Bi2TiO5 (Cmc21) by PET-MAD corrected by r2SCAN, by classical dynamics at 300 K => linear thermal expansion coefficient at 300 K from molecular dynamics with a DFT-corrected potential 13.6 ppm/K